We ran r²SCAN on yttrium iron boride (YFeB₄) [Pbam, #55] and found that its Y-site V_zz is -2.08 ×10²¹ V/m², its Y-site field-gradient asymmetry parameter is 0.14, its Fe-site V_zz is -1.13 ×10²¹ V/m² and its Fe-site field-gradient asymmetry parameter is 0.61.
When strontium europium telluride (SrEuTe₂) [R-3m, #166] is calculated with r²SCAN+rVV10, the Sr-site V_zz is -0.19 ×10²¹ V/m², the Sr-site field-gradient asymmetry parameter is 0.00, the magnitude of the Sr quadrupole coupling constant is 1.43 MHz, the maximum strontium nuclear quadrupole resonance (NQR) frequency is 0.238 MHz, the Eu-site V_zz is 0.30 ×10²¹ V/m² and the Eu-site field-gradient asymmetry parameter is 0.00.
We ran r²SCAN on ScIn2 [Cmmm] and found that its Sc-site V_zz is -0.60 ×10²¹ V/m², its Sc-site field-gradient asymmetry parameter is 0.89, its magnitude of the Sc quadrupole coupling constant is 3.17 MHz and its maximum scandium nuclear quadrupole resonance (NQR) frequency is 0.621 MHz.
When Mg₁₄HfCu intermetallic [Amm2, #38] is calculated with r²SCAN, the Hf-site V_zz is 6.32 ×10²¹ V/m², the Hf-site field-gradient asymmetry parameter is 0.41, the magnitude of the Hf quadrupole coupling constant is 515 MHz, the maximum hafnium nuclear quadrupole resonance (NQR) frequency is 108 MHz, the Cu-site V_zz is -3.90 ×10²¹ V/m² and the Cu-site field-gradient asymmetry parameter is 0.16.